NbWS2Se2 (space group P3m1); DFT (r2SCAN); electronic density of states near the Fermi level (within about 0.4 eV) 0.365 states/eV per atom
RhSnPb (space group Ima2); LAK; electronic density of states near the Fermi level (within about 0.4 eV) 0.445 states/eV per atom
Mg2AgGeTe4 (space group I-42m), substitutional Sb impurity at the Ge site, substitution level 1/5; hybrid DFT (HSE06); electronic density of states near the Fermi level (within about 0.4 eV) 0.249 states/eV per atom
Sn6CuAg5 (space group R-3); r2SCAN-L; electronic density of states near the Fermi level (within about 0.4 eV) 0.382 states/eV per atom
TiMnCu4Ga2 (space group P4/mmm); DFT-PBEsol; electronic density of states near the Fermi level (within about 0.4 eV) 0.386 states/eV per atom; spin polarization near E_F 6.30 %; largest local magnetic moment (spin contribution) 3.505 μ_B
Pb2VO4 (space group I4/mmm); r2SCAN+rVV10; electronic density of states near the Fermi level (within about 0.4 eV) 0.240 states/eV per atom; spin polarization near E_F 97.78 %; largest local magnetic moment (spin contribution) 0.916 μ_B
ReMoAu10 (space group Imm2); DFT-PBEsol; electronic density of states near the Fermi level (within about 0.4 eV) 0.692 states/eV per atom; spin polarization near E_F 5.93 %; highest zone-center phonon frequency of the computed cell 182.3 cm⁻¹; largest local magnetic moment (spin contribution) 0.826 μ_B; alloy formation enthalpy from the P-62m parent compounds MoAu5 and ReAu5 -0.890 meV per atom
LaY2In9 (space group P4/mmm); optB88-vdW; electronic density of states near the Fermi level (within about 0.4 eV) 0.446 states/eV per atom
Ag2Se2S (space group C2/m); DFT-PBEsol; electronic density of states near the Fermi level (within about 0.4 eV) 0.377 states/eV per atom
LaScC (space group Pmmn), substitutional Ba impurity at the La site, substitution level 1/12; AM05; electronic density of states near the Fermi level (within about 0.4 eV) 0.952 states/eV per atom
L12 VRh3, substitutional Fe impurity at the vanadium site, doped with 12.5% iron; r2SCAN+rVV10; electronic density of states near the Fermi level (within about 0.4 eV) 0.704 states/eV per atom; spin polarization near E_F 4.38 %; total spin moment per cell 4.83 μ_B; largest local magnetic moment (spin contribution) 3.452 μ_B
SnGe6Si (space group Cm); GFN1-xTB (tight binding); electronic density of states near the Fermi level (within about 0.4 eV) 0.092 states/eV per atom